Calculated properties

Q: What does optB88-vdW give for the RhPb2(101) surface [I4/mcm, No. 140] (6.6 Å film)?
A: The work function is 4.10 eV.

Task: estimate the LDA result for a (010) film of FeTe2 (about 9 Å thick, with Se for the outermost Te).
Answer: work function 5.05 eV

Task: estimate the r2SCAN result for the Mg5In(10-10) surface [P-62m, No. 189] (19.2 Å film).
Answer: work function 3.47 eV

Q: What does r2SCAN give for the W6Mo(110) surface [C2/m, No. 12] (4.3 Å film)?
A: The work function is 4.60 eV.

Q: What does r2SCAN give for a (001) film of Hg (about 8 Å thick, with Zn for the outermost Hg)?
A: The work function is 4.14 eV.

Q: What does PBEsol give for the RhCo(11-20) surface [R-3m, No. 166] (7.8 Å film)?
A: The work function is 4.49 eV.

Task: estimate the PBE result for the (010) surface of Fe2GaN3 [Imm2] (14.2 Å film) (remark: doubtful).
Answer: work function 5.61 eV

Q: What does r2SCAN+rVV10 give for the PtNiGe2(010) surface [Pmc21, No. 26] (18.2 Å film)?
A: The work function is 4.83 eV.

Task: estimate the PBEsol result for the TiWRu2(110) surface [P4/mmm, No. 123] (8.4 Å film).
Answer: work function 4.71 eV

Q: What does LDA give for the ε-Ti2N(100) surface (7.4 Å film)?
A: The work function is 2.67 eV.

Task: estimate the PBE result for the (100) surface of IrCoNiSi6 [Imm2] (5.7 Å film).
Answer: work function 4.72 eV

Task: estimate the RPBE+D3 result for the Lu2Al2GeSi(100) surface [Imm2, No. 44] (4.0 Å film).
Answer: work function 3.65 eV